DFT-PBE predicts that Ni2Si (I4/mmm) has a density of electronic states g(E) within roughly 0.2 eV on either side of the Fermi level of 0.407 states/eV per atom and an average vF of 6.487 10⁵ m/s. r2SCAN+rVV10 gives AlNaSi (P4/nmm, no. 129) (P = 4 GPa) a density of electronic states g(E) within roughly 0.2 eV on either side of the Fermi level of 0.091 states/eV per atom.